Simulation summary

- amorphous SiO2 surface with an OH density of 4.1 nm⁻², reaction O-H* + Hf(NO3)4 → O-Hf(NO3)3* + HNO3, surface cell area 1.45 nm², p = 10 Pa: transition-state theory on ωB97M-V//r²SCAN+rVV10 (remark: not checked against measurements; one patch of a glass that a learned potential made; the slab has a lower form) Arrhenius activation energy of the gaseous product's desorption step, 250 °C 0.59 eV, common logarithm of k_des in s⁻¹ for the volatile product at 250 °C 12.4